Q: What does mBEEF give for TiNb5C2As2 [Amm2, no. 38]?
A: The DOS within ~0.4 eV of EF is 0.486 states/eV per atom.